Calculated properties

When MoCl5 adsorbed on a full inhibitor layer of trichloro(propyl)silane (bound by Si(nPr)Cl3 → SiC3H7* + 3 Cl*; 1.3 per nm²) on bare W(110) surface (1.48 nm² supercell) is calculated with transition-state theory on r²SCAN+rVV10 (remark: not checked against measurements; the inhibitors move aside, over an unknown barrier; with estimated vibrations), the Arrhenius Ea for molecular desorption at 400 °C is 3.51 eV, the log10(A_des / s⁻¹) for molecular desorption at 400 °C is 18.7, the log10 of the rate coefficient for molecular desorption in s⁻¹ at 250 °C is -15.2, the log10 of the rate coefficient for molecular desorption in s⁻¹ at 400 °C is -7.6 and the log10 of the rate coefficient for molecular desorption in s⁻¹ at 550 °C is -2.8.